In_Hf point defect close to the interface of amorphous HfO₂ on amorphous In₂O₃, z = 0.4 Å into a-HfO₂ (z = 0 at interface 1), bonding neighbors: 6 O
functional: r²SCAN
remark: one site in one model; shallow levels aren't counted
lowest-formation-energy charge state with the Fermi level at the valence band edge of amorphous In₂O₃: 1 e
stable charge state at the CBM of amorphous In₂O₃: -1 e